Simulation summary

Formula; System; Theory; Remark; E_vert(-1 → 0) − EV in 4H-SiC [eV]; E_rel (q: -1 → 0, after the vertical transition) [eV]; Mass-weighted atomic displacement on charge capture or emission, ΔQ (0/-1) [amu^½ Å]
interstitial C near the interface of SiO2 on the polar faces of 4H-SiC (model 3); 4.9 Å into the amorphous SiO2 from interface 1, the Si face, (0001), of 4H-SiC against SiO2, bonded to 1 O + 1 Si at charge +2, bonded to 1 O + 2 Si at charge -1; HSE06; "one site in one model; includes a wider rearrangement of the stack; this method missed its lab check; includes rebonding"; 0.93; 1.72; 16.1